Calculated properties

r²SCAN predicts that the (001) AuTa surface (space group P4/mmm, no. 123) has a work function of 4.27 eV.
r²SCAN gives the (100) Ni3Co2Th surface (space group Cmmm, no. 65) a work function of 3.77 eV.
r²SCAN predicts that the (100) surface of WPd7 (space group Fm-3m) has a work function of 4.44 eV.
GGA-PBEsol predicts that the (010) surface of Mo2NiB2 (space group Immm) (no spin) has a work function of 5.20 eV.
r²SCAN gives the (110) NaCl-type GaTe surface a work function of 4.66 eV.
r²SCAN gives the (110) AgCu8 surface (space group I4/mmm, no. 139) a work function of 4.45 eV.
r²SCAN gives the (010) Bi4Sr3 surface (space group Cmcm, no. 63) a work function of 3.81 eV.
r²SCAN gives the (001) Au3Co2Hf3 surface (space group P4/mmm, no. 123) a work function of 4.41 eV.
r²SCAN gives the (231) AlNi4 surface (space group I4/m, no. 87) a work function of 4.65 eV.
r²SCAN gives the (310) InRh2Y2 surface (space group P4/mbm, no. 127) a work function of 3.63 eV.
GGA-PBEsol gives the (10-10) surface of Sc3Si5 (space group P-62m) a work function of 4.08 eV.
r²SCAN predicts that the (131) surface of In5Pb (space group Cmmm) has a work function of 3.95 eV.
r²SCAN predicts that the (001) Fe4V surface (space group Fmmm, no. 69) has a work function of 4.85 eV.
r²SCAN gives the (211) surface of Hf3Ge (space group P42/n) a work function of 4.16 eV.
r2SCAN+rVV10 predicts that the (210) Zr2ScSb surface (space group P4_2/mmc, no. 131) has a work function of 3.69 eV.
r²SCAN predicts that the (103) Au4CuMg3 surface (space group P4/mmm, no. 123) has a work function of 4.18 eV.
RPBE predicts that the (010) Ag2PtSe surface (space group Cmcm, no. 63) has a work function of 4.35 eV.
r²SCAN gives the (11-20) Al3IrZr2 surface (space group P6_3/mmc, no. 194) a work function of 4.00 eV.
r²SCAN gives the (104) ordered Ta0.625Nb0.375 surface (space group P4/mmm, no. 123) a work function of 4.73 eV.
r²SCAN gives the (10-1) Pd9Ba2Sb3 surface (space group C2/c, no. 15) a work function of 3.06 eV.
r²SCAN predicts that the (100) SnHfRh2 surface (space group I4/mmm, no. 139) has a work function of 4.21 eV.
r²SCAN predicts that the (10-10) AlAcCa surface (space group P6_3/mmc, no. 194) has a work function of 2.48 eV.
r2SCAN+rVV10 predicts that the (112) Ga7Ni4La3 surface (space group C2/m, no. 12) (NM calculation) has a work function of 3.64 eV.
r2SCAN+rVV10 gives the (102) Ni3Hf surface (space group Pmmn, no. 59) (NM calculation) a work function of 4.58 eV.
r²SCAN predicts that the (0001) Ga3MgSc5 surface (space group P6_3/mcm, no. 193) has a work function of 3.01 eV.
r²SCAN gives the (113) Pt9Mn2Ta surface (space group P4/mmm, no. 123) a work function of 5.20 eV.
r²SCAN gives the (111) body-centered cubic Li surface a work function of 2.78 eV. In experiments on Li (bcc, Im-3m), the work function is 2.93 eV (298 K).
r²SCAN predicts that the (10-12) Fe3Zr2Ge surface (space group P6_3/mmc, no. 194) has a work function of 3.42 eV.
r²SCAN gives the (110) Au2Pt2Mg7 surface (space group I4/mmm, no. 139) a work function of 4.14 eV.
r²SCAN gives the (10-10) Nb5S8 surface (space group P6_3/mmc, no. 194) a work function of 4.02 eV.
r²SCAN predicts that the (201) Rh2LiSi2 surface (space group P4/mbm, no. 127) has a work function of 4.52 eV.
r²SCAN predicts that the (100) surface of rock-salt ScSb (space group Fm-3m) has a work function of 4.28 eV.